compound  space group  system  method  remark  result
diamond cubic Si  -  sodium at an interstitial site paired with a substitutional zinc impurity, net spin moment: 1 μB for charge 0, 0 μB for charge -1  DD-r²SCAN  -  charge-state transition level (0/−1) referenced to the VBM 0.28 eV; charge-state transition level (0/−1) under the CBM 0.86 eV
bilayer of α-In2Se3-type Al2Se3 (fourfold side up) on α-In2Se3-type Al2Se3 (fourfold side down) in AbBcA AcBbA stacking  -  bottom-up stacking notation, uppercase anions  r²SCAN+rVV10  not checked against measurements  energy difference relative to the AbBcA BaCcB stacking configuration 68.39 meV per unit cell; distance from the top atomic plane of the lower layer to the bottom atomic plane of the upper layer 3.937 angstrom
Si migration along the Σ9 (114)[1-10] symmetrical tilt grain boundary in fcc Rh  -  -  RPBE  the same calculation in r2SCAN missed its lab check  Q ∥ [1-10] (incl. any defect formation) 1.82 eV; Q ∥ [22-1] (incl. any defect formation) 2.01 eV; activation energy in the easiest direction minus the bulk value -0.79 eV; activation enthalpy of s·δ·D_gb relative to volume diffusion, lowest-energy direction -1.19 eV
wurtzite ZnS with Cd on 33.3% of the cation sites  -  stress-free, one quasi-random Zn32Cd16S48 cell, single domain  r²SCAN+rVV10  not checked against measurements  piezoelectric modulus e33 0.33 C/m2; piezoelectric modulus e31 -0.22 C/m2; piezoelectric modulus e15 -0.17 C/m2; e31,f -0.34 C/m2
amorphous In-Zn oxide (In:Zn = 2:1)  -  O atom (bonded to 3 In; 3.92 Å from the defect) at interstitial H (charge +1; as a hydroxyl; nearest metals In at 2.6 Å, In at 2.6 Å, In at 2.9 Å, In at 3.4 Å and In at 3.5 Å)  r²SCAN  such values missed their lab check; a learned potential made the glass  ¹⁷O quadrupolar coupling constant C_Q 4.27 MHz; EFG asymmetry parameter η 0.36
α-Al2O3  -  tellurium on the oxygen site, net spin moment: 1 μB for charge +1, 0 μB for charge 0  HISS  such values missed their lab check  E_em for electron capture at q = +1 (vertical, if radiative) 3.69 eV; vertical photoionization energy for electron emission from charge state 0 6.58 eV; vertical emission energy for radiative hole capture at charge state 0 2.87 eV; Franck-Condon photoionization energy for hole release from charge +1 5.76 eV
SiC  P6_3mc  substitutional Te on the Si site at the (5,3) triple Shockley stacking fault on the (0001) plane, polytype 4H, Zhdanov numbers along the outward normal of the Si face, net charge 0  HSE06 on r²SCAN geometries (VASP)  not checked against measurements  E_seg (site nearest the SF plane vs. bulk k site, negative = bound) -0.276 eV; segregation energy at the most favorable site near the fault (relative to the bulk cubic site, negative if bound) -0.357 eV
free-standing (111) slab of polar orthorhombic (Pca21) HfO2 with 6 cation layers  -  polar axis c, with 1 × (OH⁻ added on the positive face and H⁺ added on the negative face), doped with 1 La for Hf and 1 interstitial H per 45 Å² cell, dopants in the outermost cation layer at the polarization's positive face  PBEsol on r²SCAN+rVV10 geometries  not checked against measurements; includes a lasting rearrangement of the host  doping reaction energy (reactants: H2O and hexagonal La2O3, by-product: monoclinic HfO2) -2.157 eV per La
bare (001) surface of C54-TiSi2  -  C atom (bonded to 2 H, O and C; one of 4 alike) of intact adsorbed Si(OEt)4, coverage 0.64 × 10¹⁴ cm⁻²  RPBE ΔSCF on r²SCAN+rVV10 geometries  its lab check passed, but had no case like this; the thin slab distorts; the surface is metastable, as it has a lower form  C 1s core-level binding energy relative to E_F (calibrated against one experimental peak) 286.58 eV
Tl interstitial in a-Al2O3  -  averaged over the lowest-energy site in each cell  PBEsol on r²SCAN geometries  not checked against measurements; a learned potential made the glass; charge or spin leaves the guest in some cells  charge-state transition level (+1/0) referenced to the VBM 3.58 eV
Si-C bond scission of SiF3-CH2F by water in aqueous solution (cluster model of an as-made or plasma-exposed low-k film)  -  pure water, 3 explicit water molecules added, via the associative pathway  DLPNO-CCSD(T)/CBS//B3LYP-D4 plus ωB97M-V/SMD solvation  this method missed its lab check  Gibbs free energy barrier at 25 °C (largest rise from the reactants or any preceding minimum) 145.4 kJ/mol; log₁₀(k_TST/s⁻¹) per bond (pure H₂O, 25 °C) -12.7
free-standing (001) slab of polar orthorhombic (Pca21) Hf0.5Zr0.5O2 with 6 cation layers  -  c-axis polar, Hf and Zr planes alternating, (1×2) cell, 2 OH⁻ adsorbed at the positive polar face and 2 H⁺ at the negative polar face, 2 Sm substituted for Hf and 1 O vacancy in each 53 Å² cell, dopants in the first cation layer of the positive polar face  r²SCAN+rVV10  not checked against measurements; includes a lasting rearrangement of the host  E_sol(Sm), bixbyite Sm2O3 consumed, monoclinic HfO2 released -0.537 eV per Sm
Ta4N5  I4/m  hydrogen at an interstitial site, 1 bar H2 atmosphere, in the absence of compound formation  r²SCAN  not checked against measurements  base-10 logarithm of the solid solubility of hydrogen at 100 °C in atoms per matrix atom -21.5; base-10 logarithm of the solid solubility of hydrogen at 400 °C in atoms per matrix atom -13.6; base-10 logarithm of the solid solubility of hydrogen at 800 °C in atoms per matrix atom -9.9
the reactant complex of the gas-phase ligand exchange MoBr4 + SiH3N(CH3)2 → Mo(N(CH3)2)Br3 + SiH3Br  -  triplet  ωB97M-V//ωB97X-D3(BJ)  not checked against measurements  relative enthalpy at 298 K (vs. separated reactants) -78.5 kJ/mol
zinc blende ZnS with Cd on 4.17% of the cation sites  -  stress-free, one quasi-random Zn46Cd2S48 cell  r²SCAN+rVV10  not checked against measurements  lattice parameter a 5.388 angstrom
ordered Hf0.5Zr0.5O2  Pc  oxygen vacancy paired with strontium on the hafnium site, polar orthorhombic phase, Hf and Zr in alternate (001) planes, charge -1, spin 1/2, on the O site with 2 Hf and 1 Zr at a mean 2.11 Å, about C1 symmetry, nucleus: Sr with 7 O at 2.33 to 2.89 Å, part of the defect, 3.67 Å from the atom with the most spin  DD-PBE0 on HSE06 geometries  -  Voronoi spin population of the atom 0.156 electrons
GaN(10-10) with NH2 singly capping each uppermost Ga and H singly capping each uppermost N, at an adsorbed HF loading of 2.0 per nm²  -  0.99 nm² slab cell  r²SCAN+rVV10  -  mean QTAIM (Bader) atomic charge in the starting surface, surface N subsequently bonded to 1 added H -1.31 e; mean net atomic charge (Bader) after modification, surface N with 1 added H neighbours -1.12 e
a regular Si-O bond near the interface of SiO2 on Si0.75Ge0.25(001) strained to Si  -  0.6 Å into the Si0.75Ge0.25 from interface 1, total charge 0, reaction: Si-O + NH3 → Si-NH2 + H-O  RPBE  one path at one site in one model; the bonds that change differ from those named; not checked against measurements  E_TS − E_IS 1.79 eV; reverse barrier 0.18 eV; energy difference between final and initial states, E_f − E_i 1.61 eV
gas-phase ligand-exchange reaction Ta(CH3)2Br3 + Al(CH3)3 → Ta(CH3)3Br2 + Al(CH3)2Br  -  -  r²SCAN-D4//ωB97X-D3(BJ)  not checked against measurements  Δ_rH(298 K) -19.0 kJ/mol
C substituting for O near the a-HfO2/a-InGaZn4O7 interface  -  z = 3.7 Å into amorphous InGaZn4O7, with z = 0 at interface 1  TASK  one site in one model; a metastable level in HSE06; the glass itself may hold the carrier; a nearby site is lower; a lower state of another sort isn't counted; includes a wider rearrangement of the stack; the same calculation in HSE06 missed its lab check  (+6/+5) charge transition level above the VBM of amorphous InGaZn4O7 1.58 eV
pseudomorphic Si0.5Ge0.5/Si(001)  -  Si atom (bonded to 1 H at 1.61 Å, 1 Si at 2.31 Å and 3 Ge at 2.36 to 2.62 Å; bonded to the added H; 8.0 Å into the Si0.5Ge0.5 from the other interface) at interstitial H (charge -1; 7.9 Å into the Si0.5Ge0.5 from the interface) in a stack  PBEsol ΔSCF on HSE06 geometries  atoms' shifts narrowly missed their lab check; one small model of the interface; the frozen core made Si's shifts 12% too large in test molecules  ΔBE(Si 2p) vs. the interior average of defect-free Si0.5Ge0.5 -0.40 eV; ΔE_init(Si 2p) relative to the mean binding energy inside defect-free Si0.5Ge0.5 -0.43 eV; contribution of final-state effects to the silicon 2p XPS peak shift from the mean position inside the Si0.5Ge0.5 without the defect 0.03 eV
the aqueous cleavage of the Si-O bond of SiF3-OSi(NH2)3 (a cluster model of silicon oxynitride) by H3PO4  -  3 further explicit waters, etchant at 1 mol/L, associative path  B3LYP-D4/C-PCM  this method missed its lab check  ΔG(lower → upper point) at T = 25 °C using the barrier-determining pair from ωB97M-V 20.7 kJ/mol
amorphous oxide with a metal composition of In:Ga:Zn = 2:1:2  -  O atom (bonded to 2 In and 2 Zn; 3.15 Å from the defect) at an O vacancy with one H 2.3 Å away (charge -1; as H on metal; the missing O was bonded to 2 In and 1 Zn; the metals nearest to the vacant site are In at 1.6 Å, In at 1.8 Å, Zn at 2.3 Å, Zn at 2.8 Å and Zn at 3.3 Å)  r²SCAN  not checked against measurements; a learned potential made the glass; metals trap two of the electrons, and in HSE06 such forms are almost never as stable as charge +1; without the cell's charged background, about 0.2 eV higher per unit of positive charge; with the core hole its sign may differ  initial-state O 1s core-level shift (CLS) from the mean O binding energy in the defect-free film -0.18 eV; initial-state O 1s core-level shift (CLS) from the same atom's binding energy in the pristine structure 0.11 eV
amorphous In-Zn-O with In:Zn = 1:5  -  Zn atom (with a share of the trapped electrons; neighbours O at 1.97, 1.98 and 2.09 Å; nearest metal Zn at 2.59 Å; 1.48 Å from the defect) at an O vacancy with one H 2.3 Å away (charge -1; as H on metal; the missing O was bonded to 1 In and 4 Zn; the metals nearest to the vacant site are Zn at 1.5 Å, Zn at 1.7 Å, Zn at 2.0 Å, Zn at 2.4 Å and In at 2.4 Å)  LAK on r²SCAN geometries  such values missed their lab check; a learned potential made the glass; it may ionize in a larger cell; metals trap two of the electrons, and in HSE06 such forms are almost never as stable as charge +1  ⁶⁷Zn quadrupole coupling C_Q (eQV_zz/h) 14.8 MHz; EFG asymmetry parameter η 0.22
the reactant complex of the gas-phase abstraction Al(CH3CH(CH3)O)(CH3)2 + Br → Al(CH3CH(CH2)O)(CH3)2 + HBr  -  doublet  PW6B95-D3(BJ)//ωB97X-D3(BJ)  not checked against measurements  relative enthalpy at 298 K (vs. separated reactants) -130.1 kJ/mol
Mo  Im-3m  ordered alloy with Pd substituting for 1 of 16 Mo atoms, Mo15Pd cell in Pm-3m, no net charge, uniaxial-stress tension in [100], other stress components zero  PBEsol  -  true stress at 1% elongation 3.15 GPa; true stress at 2.5% elongation 7.49 GPa; true stress at 5% elongation 13.8 GPa; true stress at 7.5% elongation 18.6 GPa; true stress at 10% elongation 21.5 GPa; true stress at 11.2% elongation 22.0 GPa
amorphous In-Ga-Zn oxide (In:Ga:Zn = 5:1:6)  -  O atom (bonded to 3 In; 2.98 Å from the defect) at an O vacancy holding one H (charge -1; as H on metal; the missing O was bonded to 2 In and 2 Zn; nearest metals Zn at 2.0 Å, In at 2.0 Å, Zn at 2.2 Å, In at 2.4 Å and Zn at 3.1 Å)  LAK on r²SCAN geometries  such values missed their lab check; a learned potential made the glass; it may ionize in a larger cell; metals trap two of the electrons, and in HSE06 such forms are almost never as stable as charge +1  ¹⁷O quadrupolar coupling constant C_Q 4.39 MHz
hcp Hf (20-25)[1-210] symmetric tilt grain boundary  -  -  r²SCAN  not checked against measurements; a lower structure may exist  Griffith work of fracture to the crystal's plain, relaxed surfaces 3.45 J/m²
monoanion [WO2(C3H4O3)(OH)(H2O)]⁻ in water solution  -  distorted octahedral, singlet, ligand bound by 1 alcohol O and 1 carboxyl O; ligand, in any protonation state: L-lactate  B3LYP-D4/C-PCM with no outer waters  -  length of the W–O bond to the ligand's alcohol group 1.950 angstrom; W–O(carboxyl) bond length 2.172 angstrom; minimum W–oxo bond distance 1.741 angstrom; longest bond length from W to oxo 1.754 angstrom; W–OH distance 1.946 angstrom; W–O(water) bond distance 2.431 angstrom
near-interfacial P_Si defect with H incorporated in Si3N4-on-Si(001)  -  depth in Si = 9.3 Å, relative to interface 1  HSE06  one site in one model; the passivant doesn't stay bonded at the defect; its depth differs with its charge; not checked against measurements  ΔE_rxn for passivation (ref. molecular H2, E_F at Si midgap, neg. = exothermic) 1.21 eV
a single Sb adatom on monolayer WSe2  -  -  transition-state theory on PBEsol with r²SCAN+rVV10's prefactor  the same calculation in r2SCAN+rVV10 missed its lab check on barriers; a closer site of lower spin may have been missed; only a scale, as the barrier is under 3 kT  single-path hopping rate in the most favorable direction at 25 °C 9.4e+10 s⁻¹; single-path hopping rate in the most favorable direction at 100 °C 1.3e+11 s⁻¹; single-path hopping rate in the most favorable direction at 250 °C 1.8e+11 s⁻¹; single-path hopping rate in the most favorable direction at 400 °C 2.1e+11 s⁻¹
thermal ALD of Ru on Ru(10-11) from Ru(C2H5)Cp(CO)2, then NH3  -  doses: 10 Pa for 2 s then 100 Pa for 10 s, with 5 s purges  a mean-field microkinetic model on rev-vdW-DF2 (worse than guessing on published processes)  this model missed its lab check; the model has no sink for the precursor's carbon, so any that stays limits growth; no growth of Ru, with solid C favoured; that may be false, as this functional puts deposition too far uphill  net growth per cycle (GPC) of Ru at 100 °C 0.00 atoms/nm²; net growth per cycle (GPC) of Ru at 200 °C 0.00 atoms/nm²; net growth per cycle (GPC) of Ru at 300 °C 0.00 atoms/nm²